Calculated properties

At the EAM (force field) level, intermetallic Ta₄Pt₃ (space group P6/mmm) (remark: without LO-TO splitting) shows a highest zone-center phonon frequency of 209 cm-1. At the PET-MAD-S 1.6 (machine-learned potential) level, LiAg₃Cd₂Ge₂S₄Se₄ (space group C2) (remark: without LO-TO splitting) shows a highest zone-center phonon frequency of 369 cm-1. According to MACE-MPA-0 (machine-learned potential), In₂CO (space group R-3m) (remark: without LO-TO splitting) has a highest zone-center phonon frequency of 499 cm-1. At the r2SCAN level, RbPtO6I (space group P312) (remark: without LO-TO splitting) shows a highest zone-center phonon frequency of 670 cm-1. According to PBEsol+D3(BJ), bromosilane (space group Cmc2₁) (remark: without LO-TO splitting) has a highest zone-center phonon frequency of 2199 cm-1. At the CHGNet 0.3.0 (machine-learned potential) level, UIr2Ge2 (space group I4/mmm) (+2% biaxial strain in the (001) plane) (remark: not the ground state; without LO-TO splitting) shows a highest zone-center phonon frequency of 244 cm-1. According to SevenNet-l3i5 (machine-learned potential), Sr₃PbH₂ (strontium lead hydride) (space group Cmcm) (remark: doubtful: it relaxed to a cell whose proportions differ from the given one's by over 8%; without LO-TO splitting) has a highest zone-center phonon frequency of 1039 cm-1. At the HSE06+D3(BJ) level, NbTeSe (space group P-3m1) (remark: without LO-TO splitting) shows a highest zone-center phonon frequency of 325 cm-1. According to SevenNet-0+D3(BJ) (machine-learned potential), MgCdH₄F₈ (space group F222) (remark: without LO-TO splitting) has a highest zone-center phonon frequency of 1697 cm-1. According to PET-OMat-S (machine-learned potential), intermetallic CoCuAl (space group P3m1) (remark: without LO-TO splitting) has a highest zone-center phonon frequency of 351 cm-1. According to MACE-MPA-0 (machine-learned potential), BaCuZn2 (space group R3m) (remark: without LO-TO splitting) has a highest zone-center phonon frequency of 169 cm-1. According to rigid-ion Morse (force field), SrMgO2 (space group Cmcm) (remark: without LO-TO splitting) has a highest zone-center phonon frequency of 697 cm-1. At the PBEsol level, TiTaNb (space group P3m1) (remark: without LO-TO splitting) shows a highest zone-center phonon frequency of 171 cm-1. According to PBEsol, Ta₂Co₃NiSi₄ (tantalum cobalt nickel silicide) (space group C222) (remark: without LO-TO splitting) has a highest zone-center phonon frequency of 567 cm-1. According to PBEsol, YPo (space group P6₃/mmc) (remark: without LO-TO splitting) has a highest zone-center phonon frequency of 160 cm-1. At the HSE06 level, Lu2TeS (space group R3m) (remark: without LO-TO splitting) shows a highest zone-center phonon frequency of 302 cm-1.